DFT results

| Compound | Space group | System | Theory | Result |
|---|---|---|---|---|
| HfTiIrPd | F-43m | 193Ir Mössbauer spectrum | r²SCAN | Ir isomer shift δ (vs. Ir metal) 2.14 mm/s; quadrupole splitting ΔE$_Q$ of Ir 0.00 mm/s |
| K2LiInP2 | Cmce | - | r²SCAN | zz component of the Li electric-field-gradient tensor in its principal axis system 0.024 ×10²¹ V/m²; asymmetry parameter η of the Li EFG tensor 0.99; Li quadrupolar coupling constant C$_Q$ (absolute value) 0.024 MHz; highest Li NQR frequency 0.014 MHz; zz component of the In electric-field-gradient tensor in its principal axis system 1.20 ×10²¹ V/m²; asymmetry parameter η of the In EFG tensor 0.94 |
| Sr$_2$La$_2$MgTi$_3$O$_{12}$ | #1 | - | r²SCAN | O 2p electron count per atom (filled states) 5.0; O 2p-band center vs. VBM (occupied states) -2.02 eV |
| rubidium palladium uranium sulfide (Rb₂Pd₂US₄) | C2/m, No. 12 | - | r²SCAN | N(E$_F$) 0.22 per eV per atom |
| Pt$_2$NiGe | #69 | - | HSE06 | calculated band gap in the presence of spin-orbit coupling 0.00 eV |
| UAm$_3$O$_7$ | #63 | - | HSE06 | calculated E$_g$^dir 2.19 eV |
| Pb$_2$Mn$_2$CrO$_9$ | #2 | - | r²SCAN+U | net magnetization 0.38 T |
| NiMnCr$_2$O$_6$ | #146 | - | r²SCAN+U | CBM effective mass 5.60 m0 |
| Ba$_2$AgBi | #225 | - | r²SCAN+rVV10 | average volume per atom 36.3 A^3/atom |
| Bi$_2$PdO$_4$ | #130 | - | r²SCAN | bulk modulus 55 GPa |
| La$_2$CoGeN | #11 | - | r²SCAN | C$_{46}$ -3.2 GPa |
| Gd$_3$YO$_6$ | #36 | - | r²SCAN | O 2p electron count per atom (filled states) 4.9; O 2p-band center vs. VBM (occupied states) -1.63 eV |
| RaCoO$_2$Br | #63 | - | r²SCAN+U | m*$_{DOS}$ (electrons) 4.8 m0; conduction band effective density of states N$_c$ at 300 K 2.6e+20 cm⁻³; gap to the next-higher conduction band in the same spin channel 0.48 eV; effective mass of holes 6.9 m0; density of states effective mass of holes 12 m0; VB effective density of states at 300 K 9.8e+20 cm⁻³ |
| gadolinium hydride oxide | #216 | - | r²SCAN | maximum spin moment within an atomic sphere 6.86 Bohr magnetons |
| MoRh6Zn5 | Cmmm | - | r²SCAN | C$_{11}$ 335 GPa; C$_{12}$ 115 GPa; C$_{13}$ 173 GPa; C$_{22}$ 336 GPa; C$_{23}$ 173 GPa; C$_{33}$ 280 GPa |
| Ruddlesden-Popper Sr$_4$Fe$_3$O$_{10}$ | - | - | r²SCAN+U | bulk resistivity times mean free path along the axis where the product is largest 551 ×10⁻¹⁶ Ω m²; spin polarization of the current 100 % |
| C₄H₆AgN₃O₃S | P1̄ | - | r²SCAN+rVV10 | shortest C–H distance 1.09 Å; shortest O–N distance 1.25 Å; shortest C–N distance 1.31 Å; shortest C–S distance 1.72 Å; shortest Ag–N distance 2.23 Å |
| Cu$_2$SnTe$_3$ | #44 | - | r²SCAN+rVV10 | interband part of Im ε(ω) at a photon energy of 3 eV 10; interband part of Im ε(ω) at a photon energy of 5 eV 7.9 |
| Rb$_2$TlSbF$_6$ | #146 | - | r²SCAN | hole eff. mass (ab plane) 1.6 m0; hole eff. mass (c direction) 2.5 m0 |
| MoNi$_2$Pt$_2$ | #12 | - | r²SCAN | interband part of Im ε(ω) at a photon energy of 0.5 eV 77; interband part of Im ε(ω) at a photon energy of 0.75 eV 60; interband part of Im ε(ω) at a photon energy of 1 eV 57; interband part of Im ε(ω) at a photon energy of 1.25 eV 57; interband part of Im ε(ω) at a photon energy of 1.5 eV 57; interband part of Im ε(ω) at a photon energy of 2 eV 47 |
| LiBaPuO$_5$ | #15 | - | r²SCAN | effective hole mass m$_h$ along the reciprocal axis a* 1.4 m0; m*$_h$,b 2.5 m0; hole eff. mass (c direction) 8.3 m0 |
| TiCu$_3$Au$_4$ | #51 | - | r²SCAN | Ti 3d electron count per atom (filled states) 2.9; E$_F$-referenced center of mass of the occupied Ti 3d partial DOS -2.45 eV; Cu 3d electron count per atom (filled states) 9.8; E$_F$-referenced center of mass of the occupied Cu 3d partial DOS -2.67 eV; Au 5d electron count per atom (filled states) 9.7; E$_F$-referenced center of mass of the occupied Au 5d partial DOS -5.20 eV |
| BaAu3Zn2 | Cmcm | - | r²SCAN | Re(ε) at 633 nm -9.1; imaginary relative permittivity (2nk) at 633 nm 17 |
| Sr$_2$Au$_5$Al$_5$ | #38 | - | r²SCAN | formation energy per atom -0.67 eV/atom |
| Rb$_2$U$_3$TaO$_{12}$ | #12 | - | r²SCAN+U shifted to the HSE06 gap | RI (long-wavelength limit) 1.96; electronic part of the relative permittivity (ε$_{el}$) 3.83; n at 589 nm 2.02; optical birefringence (λ → ∞) 0.012; Δn(589 nm) 0.011; V-number 21 |
| Cs4Ag2BiSb | Amm2 | - | HSE06 | calculated E$_g$^dir 1.68 eV; calculated band gap in the presence of spin-orbit coupling 1.46 eV; calculated smallest direct gap including spin–orbit coupling (SOC) 1.58 eV |
| CsLiSi$_2$O$_5$ | #4 | - | r²SCAN shifted to the HSE06 gap | RI (long-wavelength limit) 1.60; electronic part of the relative permittivity (ε$_{el}$) 2.55; n at 589 nm 1.61; optical birefringence (λ → ∞) 0.009; Δn(589 nm) 0.009; V-number 74 |
| Th$_4$CmO$_{10}$ | #139 | - | r²SCAN | calculated band gap in the presence of spin-orbit coupling 0.39 eV |
| C4H10ClNO | P-1 | - | r²SCAN+rVV10 | C$_{11}$ 29.1 GPa; C$_{12}$ 9.5 GPa; C$_{13}$ 19.4 GPa; C$_{22}$ 20.0 GPa; C$_{23}$ 7.7 GPa; C$_{33}$ 24.8 GPa |
| Tl$_5$PaTe$_4$ | #12 | - | r²SCAN+rVV10 | D(E$_F$) with spin-orbit interaction 0.13 per eV per atom |
| CeMnBr$_6$ | #162 | - | HSE06 | calculated E$_g$^dir 2.02 eV |
| C10H4Br2N4S4 | P21/c | - | r²SCAN+rVV10 | energy offset between the first and second valence bands 0.00 eV |